Calculated properties

Within PBE0-D3(BJ), gaseous Mn(hfac)2 (hfac: hexafluoroacetylacetonato) is found to have a dipole moment of 0.01 D, a HOMO energy of -7.75 eV, a computed HOMO-LUMO gap of 4.30 eV, a zero-point energy of 352.9 kJ/mol, a standard entropy at 298 K of 739 J/(mol K) and a harmonic wavenumber of the strongest infrared band of 1242 cm-1. a free-standing (100) film of 6 cation layers cut from θ (C2/m) Al2O3 (indexed on a 11.8 × 2.9 × 5.6 Å cell, 2×1 cell, with 2 H2O taken up on each face per 33 Å² cell) was studied in r2SCAN+rVV10 (remark: not checked against measurements; sensitive to the arrangement of H), where its magnitude of the difference between its faces' vacuum levels equals 0.00 eV and its change in ionisation energy from the bare film (from the bulk band edge, mean of both faces) equals -1.00 eV. Within DFT (r2SCAN), an O atom (bonded to 2 Ga and 1 Zn; 3.07 Å from the defect) at an O vacancy holding one H (charge -1; as H on metal; the missing O was bonded to 2 Ga and 1 Zn; nearest metals Zn at 1.9 Å, Ga at 2.0 Å, Ga at 2.7 Å, Ga at 3.2 Å and In at 3.4 Å) in amorphous In-Ga-Zn oxide (In:Ga:Zn = 1:3:2) (remark: such values missed their lab check; a learned potential made the glass; metals trap two of the electrons, and in HSE06 such forms are almost never as stable as charge +1) is found to have a quadrupole coupling C_Q of ¹⁷O of 4.80 MHz and a field-gradient asymmetry η of 0.62. the reaction YI3(g) + e⁻ → YI2⁺(g) + I⁻(g) + e⁻ was studied in PBE0-D3(BJ)//ωB97X-D3(BJ) (remark: not checked against measurements), where its thermochemical threshold energy at 0 K equals 7.33 eV. A surface Co atom (bonded to 7 Si, and to Br of the adsorbate; 0.5 Å below the adsorbate-free surface's top heavy atom) beside reacted HBr (split into Br (on Co and Si) and H (on Co)) on CoSi2(111) (bare, Si-Co-Si termination) (coverage 0.91 per nm²) was studied in r2SCAN on r2SCAN+rVV10 geometries (remark: other products may be lower), where its Bader charge of Co (ground state) equals -0.81 e and its Bader charge of Co (with the core hole, counting its charge) equals -0.56 e. Substitutional Cu on the Si site at the C core of the basal 90° Shockley partial dislocation in hexagonal SiC (P63mc, #186) (4H polytype, Burgers vector 1/3⟨1-100⟩, line along ⟨11-20⟩, glide plane (0001), core structure: glide set, with the double-period reconstruction, one defect per 12.3 Å of line) was studied in HSE06 on r2SCAN geometries (remark: not checked against measurements), where its most stable charge state (at the core, Fermi level at mid-gap) equals -1 e, its most stable charge state (in the bulk, Fermi level at mid-gap) equals -1 e, its transition level above the bulk valence band (0/-1, at the core) equals 1.28 eV, its transition level above the bulk valence band (-1/-2, at the core) equals 2.31 eV, its transition level above the bulk valence band (+1/0, in the bulk) equals 0.05 eV and its transition level above the bulk valence band (0/-1, in the bulk) equals 1.23 eV. Within ωB97M-V//ωB97X-D3(BJ), gaseous LaCl (name: lanthanum monochloride) (remark: a ground state's spin is unsure; spin-contaminated; not a one-electron transition, so may not be a spectrum's first strong band) is found to have a vertical ionization energy of 5.64 eV. Within r2SCAN with semicore states, a Ga atom (bonded to 4 O at 1.84 to 1.92 Å) in amorphous InGaZnO4 of low density (5.24 g/cm³) (defect-free, quenched sample 6) (remark: such values missed their lab check; a learned potential made the glass) is found to have a quadrupole coupling C_Q of ⁷¹Ga of 16.1 MHz. The band of the Si-O stretch of OH bonded to Hf and Si (one mode per cell) at the reacting site after the step O-H* + HfCl4 → O-HfCl3* + HCl on silicon (100)-(2×1) surface with one OH group and one hydrogen atom per dimer and the groups lined up on one side of the row (1.2 nm² cell) was studied in DFT (PBEsol) (remark: the product may have lower forms), where its mean length of the stretching bonds equals 1.731 Å. Within ωB97M-V//PBE0-D3(BJ), the gas-phase reaction RuF5 + SiH4 → RuHF4 + SiH3F (remark: not checked against measurements) is found to have a reaction enthalpy at 298 K of -205.8 kJ/mol, a Gibbs energy of reaction at 298 K and 1 bar of -210 kJ/mol, a Gibbs energy of reaction at 500 K and 1 bar of -213 kJ/mol and a Gibbs energy of reaction at 700 K and 1 bar of -216 kJ/mol. Within r2SCAN+rVV10, the reaction Ru(EtCp)2 → C14H17Ru* + H* (by C-H scission; Ru(EtCp)2 = bis(ethylcyclopentadienyl)ruthenium) at a full inhibitor layer of 3-hexyne (bound by hexyne → C6H9* + ½ H2; 3.2 per nm²) on bare Ru(0001) (1.57 nm² cell) (remark: an unconfirmed saddle) is found to have a Bader charge of the reacting C atom at the transition state of -0.19 e and a Bader charge of the reacting H atom at the transition state of -0.03 e. Within transition-state theory on r2SCAN+rVV10 (no better than guessing on published processes), the initial uptake of tricarbonyl(trimethylenemethane)ruthenium after the inhibitor acetylacetone (enol) (100 Pa; a full layer wherever it stays) on OH-terminated Cu2O(100) (5.6 bridging groups per nm², a model for native Cu oxide) relative to OH-terminated amorphous SiO2 (4.1 groups per nm²) (precursor at 10 Pa) (remark: this method missed its lab check on sticking probabilities; first steps on ideal surfaces, not a film's selectivity; one patch of a glass that a learned potential made; the limits are for a further step that takes 1 s or no time; the reference surface relaxed to a lower form; the slab has a lower form; this approach missed its lab check on selectivity; uptake on oxidised Cu is rough) is found to have a lower limit of log10 of the uptake rate on oxidised Cu over that on SiO2 (250 °C) of -15.8, a lower limit of log10 of the uptake rate on oxidised Cu over that on SiO2 (350 °C) of -13.2, a upper limit of log10 of the uptake rate on oxidised Cu over that on SiO2 (250 °C) of -14.3 and a upper limit of log10 of the uptake rate on oxidised Cu over that on SiO2 (350 °C) of -9.9. Within DFT (r2SCAN), the Mg_{Si}–Mg_{Si} complex in alpha-quartz SiO2 (charge -2, atom: Mg with 5 O at 1.85 to 2.26 Å, part of the defect) is found to have a Bader charge of Mg (ground state) of 1.68 e. Within LAK + defect scattering theory, W_{Al} in tetragonal Al3Zr (I4/mmm, #139) (the 4d Al site, D023 structure) (remark: not checked against measurements) is found to have a residual resistivity in the dilute limit (averaged over directions) of 70.2 μΩ cm per at.%. an isolated pair of neutral Rh and Pb atoms (lowest electronic state found, relative to the separate atoms) was studied in scalar-relativistic r2SCAN (remark: not checked against measurements; lacks spin-orbit coupling, which matters here), where its interaction energy (1.8 Å apart) equals 6.315 eV, its interaction energy (2 Å apart) equals 0.254 eV, its interaction energy (2.2 Å apart) equals -1.982 eV and its interaction energy (2.4 Å apart) equals -2.565 eV. Within ωB97M-V//ωB97X-D3(BJ), the gas-phase dissociative electron attachment e⁻ + 1,3,5-C6H3F3 → C6H3F2 (SMILES Fc1c[c]cc(F)c1) + F⁻ (parent molecule: 1,3,5-trifluorobenzene) (remark: not checked against measurements) is found to have a thermochemical threshold energy at 0 K of 2.15 eV. Within PBEsol ΔSCF on r2SCAN+rVV10 geometries, a C atom (in C6H6N; bonded to N and 2 C, and to W of the surface) of the adsorbed product of the step aniline → NHPh* + H* (aniline dissociates at a bond to H) on bare W(110) (coverage 0.88 per nm²) (remark: its lab check passed, but had no case like this; the product may have lower forms) is found to have a core-level C 1s binding energy (from the Fermi level, calibrated to one measured line) of 285.49 eV. Within LC-ωPBE-D3(BJ)/SMD//B3LYP-D4 with no outer waters, the aqueous equilibrium [ZrCl2(H2O)6]²⁺ + Cl⁻ ⇌ [ZrCl3(H2O)4]⁺ + 2 H2O (remark: the same calculation in ωB97M-V/SMD missed its lab check; the method's mean absolute error on like measurements is 8.8 log units) is found to have a log10 of the binding constant at 25 °C of 11.1. the reaction CFCl2Br(g) + e⁻ → CFClBr⁺(g) + Cl⁻(g) + e⁻ was studied in CCSD(T)//ωB97X-D3(BJ) (remark: not checked against measurements), where its thermochemical threshold energy at 0 K equals 7.75 eV. Trichloro(propyl)silane adsorbed on amorphous Si3N4 surface with 4.3 NH2 nm⁻² and 4.3 NH nm⁻² (1.16 nm² cell, gas at 10 Pa) was studied in transition-state theory on optB88-vdW//r2SCAN+rVV10 (remark: not checked against measurements; one patch of a glass that a learned potential made; the slab has a lower form), where its log10 of the equilibrium fractional coverage by the intact molecule, ignoring reactions (250 °C) equals -6.4. Within r2SCAN ΔSCF on r2SCAN+rVV10 geometries, an N atom (in C8H25N4Sn; bonded to 2 C and Sn, and to Hf of the surface) of reacted Sn(NMe2)4 (turned into C8H25N4Sn (with H from the slab, on Hf and O)) on amorphous HfO2 with 6.7 OH per nm² (coverage 0.84 per nm²) (remark: not checked against measurements; one small patch, and a learned potential made the glass; other products may be lower) is found to have a core-level N 1s binding-energy shift (relative to N bonded to 2 C and Sn in gaseous Sn(NMe2)4) of -0.69 eV, an initial-state part of the N 1s shift (relative to N bonded to 2 C and Sn in gaseous Sn(NMe2)4) of 0.49 eV and a final-state (screening) part of the N 1s shift (relative to N bonded to 2 C and Sn in gaseous Sn(NMe2)4) of -1.18 eV. Ta_{Mo} in 2H-MoSe2 (P63/mmc, #194) was studied in hybrid DFT (HSE06) (remark: spin-orbit coupling matters here, and is left out; may be too deep; less sure for a partly filled d or f shell; this method missed its lab check), where its transition level above valence band (0/-1) equals 0.17 eV and its transition level below conduction band (0/-1) equals 1.24 eV. Si3Ge (space group P-4m2) in which B replaces 3.12% of the Ge atoms (3.8×10²⁰ cm⁻³) (ordered alloy, periodic array of neutral dopants, at the undoped r2SCAN lattice, no spin-orbit coupling) was studied in DFT (r2SCAN) (remark: not checked against measurements), where its computed band gap of the undoped host equals 0.553 eV. rutile TiO2 ((101) film at -3% biaxial strain, space group P21/c) was studied in r2SCAN+rVV10 (remark: not checked against measurements), where its strain energy relative to the stress-free cell equals 74.2 meV per formula unit and its mean in-plane stress (positive if tensile) equals -13.4 GPa. Within TASK, C on Si's site with added H near the interface of SiO2 on Si(001) (3.8 Å into the Si from interface 1) (remark: one site in one model; one charge is only metastable; the same calculation in HSE06 missed its lab check) is found to have a transition level above valence band of Si (+1/0) of -0.19 eV. Within B2GP-PLYP-D3(BJ)//ωB97X-D3(BJ), the gas-phase dissociative ionization e⁻ + BEt2Cl → BEt2⁺ + Cl + 2 e⁻ (remark: not checked against measurements) is found to have a thermochemical threshold energy at 0 K of 11.13 eV. An isolated [100] wire in vacuum, 0.48 nm in diameter, of cubic Co (Fm-3m, #225) (6 atoms per repeat) was studied in r2SCAN on rescaled PBEsol geometries (remark: this method missed its lab check on elements' work functions), where its work function equals 3.83 eV. AlF3 + CH3 → AlF2 + CH3F (abstraction, gas phase) was studied in ωB97X-D3(BJ), where its activation entropy at 298 K and 1 bar (from separated reactants, doublet path) equals -117.3 J/(mol K) and its zero-point contribution to the activation enthalpy (from separated reactants, doublet path) equals 14.3 kJ/mol. Within optB88-vdW//rev-vdW-DF2, the reaction Ru(tmm)(CO)3* → Ru(CO)3* + tmm* on Ru/Si-terminated CsCl-type RuSi(110) (tmm: trimethylenemethane) (remark: the same calculation in rev-vdW-DF2 missed its lab check; the saddle is mainly another motion than the bond's breaking) is found to have an activation barrier from the adsorbed reactant of 1.49 eV and an energy of the transition state relative to the gas-phase reactant of 0.93 eV. The band of the antisymmetric N-H stretch of weakly hydrogen-bonded NH2 bonded to Al (3 modes per cell) at the reacting site after the step N-H* + HfCl4 → N-HfCl3* + HCl on AlN(10-10) with NH2 and H coadsorbed one per site on all first-layer Al and N atoms respectively (0.9 nm² cell) was studied in r2SCAN+rVV10 (remark: noisy force constants; the product may have lower forms; rough for a hydrogen-bonded group), where its anharmonic wavenumber (Morse estimate) equals 3391 cm-1. Within ωB97M-V//ωB97X-D3(BJ), the gas-phase ion-pair formation e⁻ + NbO(OMe)2 → Nb(OMe)2⁺ + O⁻ + e⁻ (remark: not checked against measurements; unsure, as CCSD(T) disagrees) is found to have a thermochemical threshold energy at 0 K of 12.24 eV. Within HSE06-D3(BJ)//r2SCAN+rVV10, the reaction O-H* + AlMe3 → O-AlMe2* + CH4 (first ligand exchange) on amorphous Ta2O5 with 4.7 OH per nm² (1.27 nm² cell) (remark: not checked against measurements; one patch of a glass that a learned potential made) is found to have an adsorption energy before reaction (negative if bound) of -1.89 eV, a reaction energy (from the separated reactants to the separated products) of -2.92 eV, a reaction energy (from the separated reactants to the separated products, at the best site found) of -3.31 eV, a reaction energy (from the separated reactants to the adsorbed products, before desorption) of -3.14 eV and a desorption energy of the gaseous product of 0.22 eV.